DFT results

DFT-LDA run on HfZr2SnSe8 (C2/m), sheet, 2 layers finished: work function = 5.87 eV
r2SCAN meta-GGA run on Mo5As4 (I4/m), (110) facet, thickness t = 13.5 Å finished: work function = 4.18 eV
DFT (PBEsol) run on GeSb2Se2Te2 (R-3m), (10-11) facet, thickness t = 7.1 Å finished: work function = 4.56 eV
r2SCAN meta-GGA run on LaCu2Sn2 (P4/nmm), (100) surface, 4.5 Å film finished: work function = 4.11 eV